| Crystal | Case | Functional | Remark | Defect level (+3/+2) above EV of a-In2O3 [eV] | Defect level (+1/0) above EV of a-In2O3 [eV] |
|---|---|---|---|---|---|
| oxygen vacancy with incorporated sulfur near the interface between amorphous HfO2 and the amorphous In2O3 beneath it | 0.6 Å into the a-In2O3 from interface 1 | DFT (r2SCAN) | one site in one model; a metastable level in HSE06; the glass itself may hold the carrier; includes a wider rearrangement of the stack; the same calculation in HSE06 missed its lab check | 0.01 | 0.53 |